ωB97M-V//r²SCAN+rVV10 predicts that the reaction Hf(CH3COO)3* + CH3COOH(g) → Hf(CH3COO)4* + H* (on O) at a top Hf atom (originally bonded to 6 O) on pristine monoclinic HfO2(-111) (surface area of 1.31 nm² per cell) (remark: not checked against measurements; a state may be metastable; crowded by its periodic images; the last uptake includes an O atom's return to its site) has a reaction energy of the ligand's uptake of -0.46 eV. ωB97M-V//r²SCAN+rVV10 gives the reaction Al(OCH3)* + F* + CH3OH(g) → Al(OCH3)2* + HF(g) at a top Al atom (originally bonded to 4 F and 2 O) on amorphous AlOF model (with surface reconstruction, 1.39 nm² surface cell) (remark: not checked against measurements; one site of one small amorphous model) a reaction energy of the ligand's uptake of 0.05 eV. RPBE//r²SCAN+rVV10 predicts that the reaction Al(C2H5)* + F* + C2H6(g) → Al(C2H5)2* + HF(g) at the added Al atom (originally bonded to 5 F) on α-AlF3(01-12) with one added AlF3 unit (1.92 nm² cell) (remark: not checked against measurements; a state may be metastable) has a reaction energy of the ligand's uptake of 2.52 eV. rev-vdW-DF2//r²SCAN+rVV10 gives the reaction Ga(acac)* + F* + Sn(acac)2(g) → Ga(acac)2* + SnF(acac)(g) at a top Ga atom (originally bonded to 5 F) on amorphous GaF3 model (surface area of 1.39 nm² per cell) (remark: not checked against measurements; a state may be metastable; one site of one small amorphous model) a reaction energy of the ligand's uptake of -0.35 eV. rev-vdW-DF2//r²SCAN+rVV10 predicts that the reaction Al(CH3)* + F* + Al(CH3)3(g) → Al(CH3)2* + AlF(CH3)2(g) at a top Al atom (originally bonded to 3 O and 3 F) on fluorinated α-Al2O3(0001), with 15.3 F per nm² (1.37 nm² cell) (remark: not checked against measurements) has a reaction energy of the ligand's uptake of 1.04 eV. ωB97M-V//r²SCAN+rVV10 gives the reaction LaH* + F* + SiH4(g) → LaH2* + SiH3F(g) at a top La atom (originally bonded to 9 F) on LaF3 (0001) (surface area of 1.33 nm² per cell) (remark: not checked against measurements) a reaction energy of the ligand's uptake of 1.28 eV. r²SCAN+rVV10 gives the reaction Hf(C2H5)3* + F* + Zn(C2H5)2(g) → Hf(C2H5)4* + ZnF(C2H5)(g) at a top Hf atom (originally bonded to 5 F and 1 O) on F-covered amorphous HfO2 (6.7 F atoms/nm²) (surface area of 1.19 nm² per cell) (remark: not checked against measurements; a state may be metastable; one patch of a glass that a learned potential made; the surface is metastable, as it has a lower form) a reaction energy of the ligand's uptake of 2.12 eV. RPBE//r²SCAN+rVV10 gives the reaction Ga(CH3)* + F* + CH4(g) → Ga(CH3)2* + HF(g) at a top Ga atom (originally bonded to 3 F and 2 O) on fluorine-passivated β-Ga2O3(010) with 11.6 fluorine atoms per nm² (surface area of 1.37 nm² per cell) (remark: not checked against measurements; a state may be metastable; the surface is metastable, as it has a lower form) a reaction energy of the ligand's uptake of 1.10 eV.